DFT results

compound; system; theory; remark; result
*MoBr₄ → *MoBr₃ + *Br over Mo(110); -; harmonic transition-state theory on r2SCAN+rVV10//rev-vdW-DF2; "the same calculation in rev-vdW-DF2 missed its lab check on barriers; the path may rise further; it probably has a faster way to split; only an estimate, as no saddle converged; a reactant or product has no intact minimum; further bonds break past the saddle"; "decadic logarithm of the forward rate coefficient in s⁻¹ at 200 °C 12.1; decadic logarithm of the forward rate coefficient in s⁻¹ at 300 °C 12.1; decadic logarithm of the forward rate coefficient in s⁻¹ at 400 °C 12.1; log10 of the reaction probability per gas-surface collision at 300 °C 0.0"
NH₃* dissociation into NH₂* + H* on the Ru(0001) surface at an acac coverage of 2.5 nm⁻²; 1.59 nm² cell, acac: acetylacetonate; harmonic transition-state theory on rev-vdW-DF2; "this method missed its lab check on clean surfaces' barriers; the barrier may be too high, as the path starts above the reactants' lowest state"; "decadic logarithm of the forward rate coefficient in s⁻¹ at 200 °C -4.2; decadic logarithm of the forward rate coefficient in s⁻¹ at 300 °C -1.1; decadic logarithm of the forward rate coefficient in s⁻¹ at 400 °C 1.2; log10(k_rev/s⁻¹) at 300 °C, per site at unit coverages -1.0; log10 of the unblocked reaction probability per gas-surface encounter at 300 °C (no blocking by the layer) -5.4"
C₂H₂* → 2 CH* on Zn-precovered Ir(111) (15.5 Zn/nm²); surface cell area 1.03 nm²; harmonic transition-state theory on r2SCAN+rVV10//rev-vdW-DF2; "the same calculation in rev-vdW-DF2 missed its lab check on clean surfaces' barriers; the saddle has no imaginary mode on a rigid slab"; "decadic logarithm of the forward rate coefficient in s⁻¹ at 200 °C -10.4; decadic logarithm of the forward rate coefficient in s⁻¹ at 300 °C -6.4; decadic logarithm of the forward rate coefficient in s⁻¹ at 400 °C -3.5; log10(k_rev/s⁻¹) at 300 °C, per site at unit coverages 10.1; log10 of the reaction probability per gas-surface collision at 300 °C -13.9"
breakdown of Zn(C₂H₅)F already adsorbed on rhodium (111) into ZnF* and C₂H₅*; -; harmonic transition-state theory on RPBE//rev-vdW-DF2; the saddle is mainly another motion than the bond's breaking; "decadic logarithm of the forward rate coefficient in s⁻¹ at 200 °C 8.9; decadic logarithm of the forward rate coefficient in s⁻¹ at 300 °C 9.5; decadic logarithm of the forward rate coefficient in s⁻¹ at 400 °C 9.9; log10(k_rev/s⁻¹) at 300 °C, per site at unit coverages 4.3; log10 of the reaction probability per gas-surface collision at 300 °C -4.0"